Calculated properties

According to DFT (PBEsol), HfTa3O6 (space group R-3) has a calculated lowest direct bandgap of 1.196 eV. At the r2SCAN+D3(BJ) level, Al6Se5S (space group P3m1, no. 156) shows a calculated lowest direct bandgap of 2.723 eV. At the DD-RSH-CAM level, Mg2HgZnS4 (space group Cm, no. 8) (under biaxial strain of +3% in the (010) plane, other dimensions fixed) shows a calculated lowest direct bandgap of 2.644 eV and a 50th-percentile optical transition energy of 7.644 eV. According to r2SCAN+D3(BJ), C10H18Br2N4S2Sn (space group P-1) (+2.4% uniaxial strain along [010], other dimensions held) (remark: doubtful: the cells may differ in a second way, such as a distortion that only some of them made, so their differences needn't come from the stated change) has a calculated lowest direct bandgap of 3.837 eV. According to hybrid DFT (HSE06), Pb2Zn2SeTe3 (space group P3m1, no. 156) has a calculated lowest direct bandgap of 1.881 eV. According to DFT (PBEsol), InGa3Al4As8 (space group C2, no. 5) (external pressure of 3 GPa) has a calculated lowest direct bandgap of 0.942 eV. At the HSE06+D3(BJ) level, C28H14O6 (space group P21/c, no. 14) (external pressure of 8 GPa) shows a calculated lowest direct bandgap of 0.906 eV and a harmonic mean of the directional hole effective masses of 1.376 m0. At the r2SCANh level, C8H6N2O2S4 (space group P-1) (at 4 GPa) shows a calculated lowest direct bandgap of 1.434 eV. According to r2SCANh, Li2Y2SiS6 (space group Cc, no. 9) has a calculated lowest direct bandgap of 3.465 eV. At the SOGGA11-X level, Si5Ge6C (space group P3m1, no. 156) (uniaxial strain ε = +1.5% along [0001]) (remark: doubtful) shows a calculated lowest direct bandgap of 1.053 eV. At the CAM-B3LYP level, KLiTlSb (space group R3m, no. 160) shows a calculated lowest direct bandgap of 3.084 eV. According to r2SCAN+D3(BJ), C20H17N3O3 (space group P1, no. 1) (external pressure of 1.5 GPa) has a calculated lowest direct bandgap of 3.276 eV. At the hybrid DFT (HSE06) level, Na2H4InO4F (space group P4/nmm) shows a calculated lowest direct bandgap of 5.133 eV and a harmonic mean of the directional hole effective masses of 4.287 m0. At the HSE06+D3 level, Zr2TiS3Se3 (space group R3, no. 146) (uniaxial strain ε = +1% along [11-20]) shows a calculated lowest direct bandgap of 1.472 eV, an E(ε) − E(0) of 0.773 meV atom⁻¹ and an applied uniaxial stress (σ > 0 for tension) of 1.189 GPa. At the HLE17 level, C5H13Cl3N2Mg (space group P21) shows a calculated lowest direct bandgap of 6.811 eV. According to DFT (r2SCAN), YAlGaN3 (space group Imm2, no. 44) has a calculated lowest direct bandgap of 1.984 eV.